Computed values

the study of adsorption in HSE06 (starting from r²SCAN's structures) predicts that the (0001) face of hexagonal Cu3 Ti1 (space group #194) has an E$_{ads}$ of OH (HSE06) of -0.22 eV.